[HSE06] K3BiSe3 (P213): theoretical least direct gap = 2.87 eV
[HSE06] vacancy-ordered double perovskite potassium hexachlorostannate (Fm-3m): theoretical least direct gap = 3.72 eV
[HSE06] UTeO6 (R-3): theoretical least direct gap = 3.39 eV
[HSE06+D3] trigonal Gd2SnI2 (P-3m1): theoretical least direct gap = 0.66 eV, density = 6.64 g/cm³
[HSE06] Rb2ScInO4 (P2/m): theoretical least direct gap = 4.52 eV
[r2SCAN] LiMg5TaO8 (Immm): theoretical least direct gap = 4.93 eV
[HSE06] monoclinic YGeCl5 (P21/m): theoretical least direct gap = 5.01 eV
[r2SCAN] orthorhombic sodium molybdate (Na2MoO4) (Cmcm): theoretical least direct gap = 4.90 eV; vs lab value: Na2MoO4 (Fd-3m): optical gap 4.57 eV (absorption edge from [F(R)hv]^2 plot, UV-Vis diffuse reflectance)
[HSE06] orthorhombic La5Si3N9 (Cmce): theoretical least direct gap = 2.92 eV
[HSE06] cubic magnesium orthogermanate (Mg2GeO4) (Fd-3m): theoretical least direct gap = 5.22 eV; vs lab value: Mg2GeO4 (spinel, Fd-3m): optical gap 5.1 eV (film, spectroscopic ellipsometry)
[HSE06] HgPtV2O8 (C2/m): theoretical least direct gap = 3.53 eV
[HSE06] monoclinic InTiSeBr5 (P2): theoretical least direct gap = 1.72 eV
[r2SCAN] trigonal Ba2CaH6 (P-3m1): theoretical least direct gap = 2.88 eV
[HSE06] orthorhombic gallium oxychloride (GaOCl) (Pca21): theoretical least direct gap = 4.34 eV
[HSE06] orthorhombic MgInBr3 (Pnma): theoretical least direct gap = 3.12 eV, density = 4.12 g/cm³, energy above competing phases = 8 meV/atom
[r2SCAN] monoclinic CaRh2O4 (P21/m): theoretical least direct gap = 1.73 eV
[HSE06+D3] ThBeAsN (P4/nmm): theoretical least direct gap = 1.15 eV, density = 8.35 g/cm³
[HSE06] monoclinic ScGaO2(OH)2 (Pm): theoretical least direct gap = 5.69 eV
[HSE06] orthorhombic Cs2Ge2O3 (Pnma): theoretical least direct gap = 3.78 eV
[HSE06] tetragonal SrAs4 (P41212): theoretical least direct gap = 1.67 eV
[r²SCAN+rVV10] monoclinic Bi2CdS4 (C2/m): theoretical least direct gap = 1.81 eV
[HSE06] trigonal KAlSbH (P3m1): theoretical least direct gap = 2.60 eV
[HSE06] cubic ZrPtGe (F-43m): theoretical least direct gap = 2.47 eV
[HSE06] trigonal lead dioxide (PbO2) (P-3m1): theoretical least direct gap = 1.28 eV